Simulation summary

At the MS-PBEl level, the Vac<sub>V</sub><sup>×</sup> defect (14-fold site) in V<sub>4</sub>W<sub>3</sub>Cr [P4/mmm, tetragonal] (calculated in a cell of 32 atoms) shows an electronic DOS in a window of about ±0.4 eV centered on the Fermi energy of 0.954 states/eV per atom.